We ran r2SCAN meta-GGA on In at the Σ27(115)[1-10] STGB in fcc Cu (solute on the most highly compressed Cu site, 1.00 nm² of boundary per solute atom) (remark: this method missed its lab check) and found that its solute segregation energy, referenced to a substitutional site in bulk Cu (negative values favour segregation) is 0.30 eV.
When interfacial Zn at coincident Cu(001)/TiN(001) (1 solute per 0.83 nm², 13:9 surface unit cell match, twist angle 33.7°, TiN strain 1.5% and 1.5%) is calculated with DFT (PBEsol) (remark: not checked against measurements; an idealized interface, with no sites tried inside the TiN), the energy change on moving the solute from a substitutional site in bulk Cu to the most stable segregation site is -0.14 eV.